crystal; symmetry; theory; density of states within about 0.4 eV of the Fermi level [states/eV per atom]
tetragonal hafnium cobalt boride (HfCo₂B₂); I4/mmm; r2SCAN+SOC; 0.393